Calculated properties

| crystal | space group | case | functional | remark | result | experimental value |
|---|---|---|---|---|---|---|
| paramelaconite (Cu4O3) | - | (112) surface plane | r²SCAN | - | surface energy 1.06 J/m2 | - |
| Eu2AuPb | P4/mmm | - | r²SCAN | - | bulk modulus 46 GPa | - |
| Mn2FeIr | F-43m | - | r²SCAN | - | energy of formation -0.21 eV/atom | - |
| PrMg4Pd2 | P4_2/mnm | - | RPBE | - | adsorption energy of H by RPBE -0.51 eV; adsorption energy of H less that of CO by RPBE 0.52 eV | - |
| LaPt2Al3 | P6/mmm | - | r²SCAN | - | net moment 0.00 μB/atom | - |
| Bi2MgMnO6 | R3 | - | r²SCAN | - | density 8.26 g/cm³; energy above competing phases 9 meV/atom; cohesive energy 4.52 eV/atom | - |
| ThNI | P4/nmm | (001) surface | the study of adsorption in HSE06+D4 (starting from r2SCAN+rVV10's structures) | - | adsorption energy of H by HSE06+D4 2.10 eV | - |
| PtSi2 | Fm-3m | - | r²SCAN | - | density 8.71 g/cm³; energy above competing phases 31 meV/atom; cohesive energy 5.43 eV/atom; states at Fermi level 0.25 per eV per atom | - |
| CuMg2BS4 | I-4 | elements: metals | r²SCAN | - | energy of the cheapest swap of two unlike atoms 0.35 eV | - |
| Sc3Ag4Al4 | Immm | - | r²SCAN | - | largest atomic moment 0.15 μB; magnetisation 0.02 T; size of the spin polarisation at Fermi level 3 % | - |
| Mg2HgZn2Se5 | C2 | - | r2SCAN+rVV10 | - | bulk modulus 57 GPa | - |
| CrVO4-type VPO4 | Cmcm | - | r2SCAN+U+rVV10 | - | net moment 0.00 μB/atom | - |
| Mg2HgSe3 | Cmc21 | - | a fit to the RPA's screening (on r2SCAN's bands) | - | inverse range of the screening 1.15 Å⁻¹ | - |
| Y8TcSi7O28 | P1 | - | PBE0 | the magnetic order is undecided | largest atomic moment 0.49 μB; magnetisation 0.02 T | - |
| Ca3PtN | Pnma | - | r²SCAN | - | volume 21.2 Å³/atom | - |
| Ga16WTe8Se31 | Cm | - | HSEsol | - | theoretical band gap with spin-orbit coupling 1.21 eV; density 5.67 g/cm³; energy above competing phases 113 meV/atom | - |
| Lu2NiIn2Sn4 | Cmmm | - | GGA-PBEsol | - | bulk modulus 73 GPa | - |
| Ni4Cu5 | I4/mmm | - | r2SCAN+rVV10 | - | energy of formation 0.04 eV/atom | - |
| ordered BeTe0.75Se0.25 | P-4m2 | antimony replacing selenium | r2SCAN, against HSE06's band edges | - | defect's acceptor level, above the valence-band top 0.92 eV; defect's deepest level, from the nearer band edge 0.92 eV | - |
| CuZnGaSe3 | Cm | - | r²SCAN | - | volume 22.1 Å³/atom | - |
| MgAl2GeN4 | I-42m | copper interstitial | the study of a defect (r2SCAN, against HSE06's band edges) | - | defect's formation energy in mid-gap, under the growth that favours it 3.98 eV; mid-gap cost of interstitial Cu from its element 3.98 eV | - |
| Co2B | I4/mcm | - | r2SCAN+rVV10 | - | net moment 0.89 μB/atom | saturation moment per atom = 0.507 μB (printed per 3d atom) |
| Ti5Ga3Al | P6_3/mcm | - | r²SCAN | the magnetic order is undecided | net moment 0.00 μB/atom | - |
| AgGa2AsSe2 | Cc | - | r2SCAN+rVV10 | - | density 5.55 g/cm³; energy above competing phases 38 meV/atom; cohesive energy 3.39 eV/atom | - |